Computed values

According to DFT-r2SCAN, Al1 H1 O7 V2 (No. 65) has an ion-clamped dielectric constant (r²SCAN) of 2.76.
At the r²SCAN+U level, Ba1 Bi1 F6 Rb1 (No. 8) shows a volume of 18.6 Å^3/atom.
At the DFT-r2SCAN level, TiVO3 (R-3) shows a net spin moment of 0.00 Bohr magnetons per atom.
At the DFT-r2SCAN level, the (102) surface of LaNiInH2 (Amm2) (no spin) shows a surface energy γ of 0.84 J m⁻².